Calculated properties

formula	space group	method	energy of cohesion [eV/atom]	measured
RbLiZnO2	I-4m2	AFQMC	3.595	-
K2SCl4	I4/mmm	AFQMC	2.751	-
SrAg2Se2	P-3m1	AFQMC	3.489	-
SrMgCdH6	P312	AFQMC	2.226	-
MgC2	P4_2/mnm	AFQMC	5.305	-
cubic perovskite RbZnF3	Pm-3m	AFQMC	3.783	-
wurtzite ZnSe	-	AFQMC	2.880	ZnSe (F-43m): cohesive energy = 124.5 kcal/mol
SrMg2H6	P-31m	AFQMC	2.494	-